According to Stillinger-Weber (force field), zinc-blende CdTe (F4̄3m) (-1% equibiaxial strain in (110)) has an energy relative to the unstrained cell of 1.198 meV/atom and a mean in-plane stress, positive in tension of -0.559 GPa.
According to PET-OMat-S (machine-learned potential), fluorite-type Cl₂Sr (+1% equibiaxial strain in (001)) has an energy relative to the unstrained cell of 1.339 meV/atom and a mean in-plane stress, positive in tension of 0.724 GPa.
At the MACE-MPA-0 (machine-learned potential) level, cubic AsB (F4̄3m) (uniaxially strained by +1.5% along [111]) shows an energy relative to the unstrained cell of 2.476 meV/atom and a uniaxial stress, positive in tension of 3.869 GPa.
At the GFN1-xTB (tight binding) level, ordered Ge₀.₅Si₀.₅C (P4̄m2) (-1% equibiaxial strain in (100)) shows an energy relative to the unstrained cell of 3.117 meV/atom and a mean in-plane stress, positive in tension of -4.305 GPa.
At the PET-OMAD-S (machine-learned potential) level, α-Sn (Fd-3m) (-2.4% uniaxial strain along [110], other dimensions held) shows an energy relative to the unstrained cell of 4.624 meV/atom and a uniaxial stress, positive in tension of -1.779 GPa.
According to PET-OMAD-S (machine-learned potential), AgScSe₂ (P3̄m1) (-0.75% equibiaxial strain in (0001)) has an energy relative to the unstrained cell of 0.762 meV/atom and a mean in-plane stress, positive in tension of -0.796 GPa.
At the PBEsol level, AlN₃ScY (P3m1) (ε_biax = -3% in the (0001) plane, all other strains zero) shows an energy relative to the unstrained cell of 34.56 meV/atom and a mean in-plane stress, positive in tension of -17.17 GPa.
According to PBEsol, Ga₂Y (P6/mmm) (+1.2% equibiaxial strain in (0001)) (remark: doubtful) has an energy relative to the unstrained cell of 3.956 meV/atom.
According to r²SCAN+D3(BJ), periclase (MgO) (ε_biax = +2.4% in the (001) plane, all other strains zero) has an energy relative to the unstrained cell of 13.21 meV/atom and a mean in-plane stress, positive in tension of 8.943 GPa.
At the PET-OMat-S (machine-learned potential) level, rock-salt CNb (Fm3̄m) (-0.8% equibiaxial strain in (111)) shows an energy relative to the unstrained cell of 2.188 meV/atom and a mean in-plane stress, positive in tension of -3.765 GPa.
According to Stillinger-Weber (force field), cubic SeZn (ε_biax = +2% in the (111) plane, all other strains zero) has an energy relative to the unstrained cell of 8.500 meV/atom and a mean in-plane stress, positive in tension of 2.990 GPa.
At the LAK level, galena (PbS) (Fm3̄m) (+1.5% equibiaxial strain in (001)) shows an energy relative to the unstrained cell of 4.843 meV/atom and a mean in-plane stress, positive in tension of 1.770 GPa.
According to CHGNet 0.3.0 (machine-learned potential), wurtzite SZn (-1% equibiaxial strain in (0001)) has an energy relative to the unstrained cell of 1.534 meV/atom and a mean in-plane stress, positive in tension of -1.179 GPa.
According to PET-OMat-S (machine-learned potential), AlBP₂ (P4̄m2) (-1.5% equibiaxial strain in (110)) has an energy relative to the unstrained cell of 4.801 meV/atom and a mean in-plane stress, positive in tension of -3.233 GPa.
At the PBE+D3(BJ) level, zinc-blende BP (F-43m) (+0.5% uniaxial strain along [111]) shows an energy relative to the unstrained cell of 0.355 meV/atom and a uniaxial stress, positive in tension of 2.097 GPa.
According to Stillinger-Weber (force field), ordered CdS₀.₅Se₀.₅ (P4̄m2) (uniaxially strained by -1% along [001]) has an energy relative to the unstrained cell of 0.629 meV/atom and a uniaxial stress, positive in tension of -0.764 GPa.